With dielectric-dependent range-separated hybrid r2SCAN, we obtain for the Au adatom defect in free-standing monolayer WS$_2$ (2H phase) (remark: such values missed their lab check) a transition level above valence band (+1/0) of 0.73 eV, a transition level below conduction band (+1/0) of 2.19 eV, a transition level relative to the vacuum level (+1/0) of -5.70 eV, a transition level above valence band (0/-1) of 2.53 eV, a transition level below conduction band (0/-1) of 0.40 eV and a transition level relative to the vacuum level (0/-1) of -3.90 eV.